At the ωB97X-D3(BJ) level, gaseous MgCp(vinyl) (name: (cyclopentadienyl)(vinyl)magnesium) shows a zero-point vibrational energy of 3.423 eV.
According to r²SCAN+rVV10 on rev-vdW-DF2 geometries, an ordered monolayer of the carboxylic acid C12H24O3 (R-COOH → RCOO* + ½ H2, R = 11-hydroxyundecyl) on clean Rh(111) (remark: this kind of calculation missed its lab check) has a packing density with the lowest energy per molecule among 4.02, 4.6 and 5.36 of 4.02 molecules/nm².